Computed values

According to LDA, a neutral Mo-site vacancy (next to 5 S and 1 Te) in a sheet of Mo3S5Te (27-atom host supercell) has a highest spin magnetic moment among all atomic sites of 0.001 μ_B.
At the r2SCAN+rVV10 level, Ta3WMo2 in P4/mmm, #123 shows a formation energy from the elements of -0.17 eV/atom.
According to r2SCAN+rVV10, Zn substituting for Co (next to 8 Co and 4 Rh) in Rh4Co5 in I4/mmm (1 in 15) has a near-Fermi-level density of states (DOS, window half-width ≈ 0.4 eV) of 0.913 states/eV per atom, a DOS spin polarization near EF of -43.40 %, a total spin moment ms of the cell of 38.81 μ_B and a highest spin magnetic moment among all atomic sites of 2.143 μ_B.
According to HSE06, In substituting for Mg in MgAg2TeSe4 in Imma, #74 (1-in-4 replacement) has a near-Fermi-level density of states (DOS, window half-width ≈ 0.4 eV) of 0.115 states/eV per atom.
At the PET-MAD-S 1.6 (machine-learned potential) level, Ba2MgB2S6 in C2/m, #12 shows a K0 of 44 GPa.
According to PBEsol, Cu4CdHgSi2O8 in Pm, #6 has a formation energy from the elements of -1.27 eV/atom.
According to r2SCAN, NbWCr2 in P4/mmm, #123 has a near-Fermi-level density of states (DOS, window half-width ≈ 0.4 eV) of 0.617 states/eV per atom.
At the vdW-DF3-opt2 level, the (10-10) face of CrRh5 in P-62m, #189 (t_film = 16.0 Å) shows a near-Fermi-level density of states (DOS, window half-width ≈ 0.2 eV) of 1.400 states/eV per atom.